1. low-density amorphous structure of InGaZnO4 at 4.75 grams per cubic centimetre, O atom (bonded to 1 In, 1 Ga and 1 Zn; 3.56 Å from the defect) at interstitial H (charge +1; as a hydroxyl; nearest metals In at 2.7 Å, In at 2.8 Å, Zn at 2.9 Å, In at 3.2 Å and In at 3.6 Å): DFT (r2SCAN) (remark: such values missed their lab check; a learned potential made the glass; includes a lasting rearrangement of the glass) quadrupole coupling C_Q of ¹⁷O 5.21 MHz, field-gradient asymmetry η 0.22